Simulation summary

* freestanding (010)-oriented HfO2 thin film 6 cation layers thick, cut from the ferroelectric orthorhombic Pca2_1 phase, polar axis c, with 3 H2O taken up on each face per 26 Å² cell: r2SCAN on r2SCAN+rVV10 geometries (remark: the same calculation in r2SCAN+rVV10 missed its lab check; the bare film is only metastable) ΔE_ads per H2O vs. the bare slab (exothermic if negative) -1.427 eV